DFT results

formula & symmetry & functional & result \\
\hline
IrPt6Ag & P4/mmm, No. 123 & r2SCAN meta-GGA & density of states within about 0.4 eV of the Fermi energy 1.221 states/eV per atom \\
SrMnSn & P4/nmm & optPBE-vdW & highest spin magnetic moment among all atomic sites 3.754 μ_B \\